{"compound": "grain-boundary diffusion of interstitial O along the Σ3 (111)[1-10] STGB of CsCl-type RhAl", "method": "RPBE", "remark": "not checked against measurements", "migration barrier in the easiest direction minus the bulk's, plus the segregation energy [eV]": -1.00}
{"compound": "grain-boundary diffusion of interstitial O along the Σ3 (112)[1-10] STGB of CsCl-type IrAl", "method": "PBEsol", "remark": "not checked against measurements", "migration barrier in the easiest direction minus the bulk's, plus the segregation energy [eV]": -0.55}